Simulation summary

| formula | system | theory | remark | oxygen-17 quadrupolar coupling C_Q [MHz] | EFG asymmetry parameter η |
|---|---|---|---|---|---|
| low-density amorphous structure of InGaZnO4 at 5.53 grams per cubic centimetre | O atom (bonded to 2 Ga and 1 Zn; 3.81 Å from the defect) at an O vacancy (charge +2; the missing O was bonded to 1 In and 3 Zn; nearest metals Zn at 2.1 Å, In at 2.2 Å, Zn at 2.7 Å, Zn at 2.8 Å and Ga at 3.3 Å) | DFT (r2SCAN) | such values missed their lab check; a learned potential made the glass | 5.25 | 0.57 |